DFT results

Sn5Se3Te2 (Immm) by PET-OMat-S (machine-learned potential) => wavenumber of the lowest-lying optical phonon at the Brillouin zone centre (negative if imaginary) -56.71 cm-1
B2PAs (P-4m2, tetragonal), applied [100]–[001] shear of +4.5% by DFT (PBEsol) => wavenumber of the lowest-lying optical phonon at the Brillouin zone centre (negative if imaginary) 244.8 cm-1, κl,avg (300 K) 366.6 W m-1 K-1, basal-plane (⊥ c) lattice thermal conductivity at T = 300 K 395.2 W m-1 K-1, κph ∥ c at 300 K 309.5 W m-1 K-1, direction-averaged lattice contribution to the thermal conductivity at 300 K with every element isotopically pure 392.7 W m-1 K-1
cadmium peroxide (CdO2) (Pa-3, cubic), in the unit cell of ZnO2 by r2SCAN meta-GGA => wavenumber of the lowest-lying optical phonon at the Brillouin zone centre (negative if imaginary) -83.51 cm-1
SrZn2CdGa (I4mm, tetragonal) by PET-MAD-S 1.6 (machine-learned potential) => wavenumber of the lowest-lying optical phonon at the Brillouin zone centre (negative if imaginary) 48.97 cm-1